Compound & Symmetry & Method & Remark & Result & observed \\
\hline
Cs3AuSe & Cmcm & DFT (PBE) & - & volume 54.0 Å³ per atom & - \\
NbMoN2 & P6_3/mmc & DFT (PBE) & - & bulk modulus 330 GPa & - \\
CaFeSi & P4/nmm & r2SCAN+rVV10 & - & formation energy -0.37 eV per atom & - \\
CsKTa2Se6 & Cm & r2SCAN+rVV10 & - & states at Fermi level 0.041 per eV per atom & - \\
TiTa4 & I4/m & r2SCAN meta-GGA & - & shear modulus 52 GPa; Young's modulus 141 GPa & - \\
K3Au5In & Imma & DFT (PBE) & - & net magnetic moment 0.00 μB per atom & - \\
GaRuO4 & Cmmm & r2SCAN meta-GGA & - & calculated band gap 0.00 eV & - \\
K5AgAs2 & P6_3/mmc & r2SCAN+rVV10 & - & density 2.77 g/cm³; energy above competing phases 7 meV/atom; cohesive energy 2.21 eV/atom & - \\
Eu2Pt2In & C2/c & DFT (PBE) & - & volume 24.2 Å³ per atom & - \\
K2Tl2Al3F13 & P2/m & r2SCAN+rVV10 & - & formation energy -3.38 eV per atom & - \\
ZnWMoO7 & P2_1 & r2SCAN meta-GGA & - & shear modulus 45 GPa; Young's modulus 117 GPa & - \\
MgV2O4 & I4_1/amd & r2SCAN meta-GGA & - & net magnetic moment 0.00 μB per atom & - \\
CaH(BH4) & P3m1 & r2SCAN meta-GGA & - & net magnetic moment 0.00 μB per atom & - \\
Li2BeSiO4 & I-42m & r2SCAN meta-GGA & - & net magnetic moment 0.00 μB per atom & - \\
Cs2ZnF4 & I4/mmm & r2SCAN meta-GGA & - & volume 18.9 Å³ per atom & - \\
spinel Dy2CdS4 & - & HSE06 hybrid DFT & 4f levels left out & calculated least direct gap 1.94 eV & band gap 2.5 eV (spinel) \\
CaMn2N2 & P-4m2 & r2SCAN meta-GGA & - & volume 14.0 Å³ per atom & - \\
MoS2 & C2/m & r2SCAN+rVV10 & - & density 4.91 g/cm³; energy above competing phases 181 meV/atom; cohesive energy 4.86 eV/atom; states at Fermi level 0.35 per eV per atom & MoS2 (2H, P63/mmc): density 4.9 g/cm³; MoS2 (P63/mmc): cohesive energy 5.18 eV per atom \\
Cu3FeSnS5 & Cm & HSE06 hybrid DFT & - & calculated band gap 0.68 eV & - \\
Rb2MoF5 & P4/mmm & r2SCAN meta-GGA & - & volume 20.3 Å³ per atom & - \\
K2PoTe2 & Cmce & r2SCAN+rVV10 & - & net magnetic moment 0.00 μB per atom & - \\
BaCuP & P63/mmc & r2SCAN meta-GGA & - & volume 23.3 Å³ per atom & - \\
Li2LuCuCl6 & P-31c & HSE06 hybrid DFT & - & calculated band gap 4.77 eV & - \\
SnNbSe2 & P-6m2 & r2SCAN meta-GGA & - & density 6.46 g/cm³; energy above competing phases 24 meV/atom; cohesive energy 4.44 eV/atom; states at Fermi level 0.31 per eV per atom & - \\